DFT results

Formula, Symmetry, Theory, Remark, Computed least direct gap [eV], observed
sodium oxide, #225, HSE06, -, 3.42, -
Ba₄Ga₄SnSe₁₂ (barium gallium tin selenide), #114, PBE0, -, 3.09, band gap = 2.16 eV (tetragonal)
chromium(II) fluoride, #14, vdW-DF-cx, -, 0.90, -
AgAlTe2, I-42d, AM05, -, 1.13, band gap = 2.27 eV
δ-cesium tin iodide, -, rVV10, -, 2.00, -
zinc-blende InAs, F-43m, HSE06, -, 0.35, "band gap = 0.36 eV (sphalerite, at Γ)"
CsSmCdSe₃ (cesium samarium cadmium selenide), #63, LDA, 4f levels left out, 1.95, "band gap = 2.47 eV (single crystal, (010) face)"
sphalerite-type copper(I) fluoride, -, HSE06, -, 0.49, -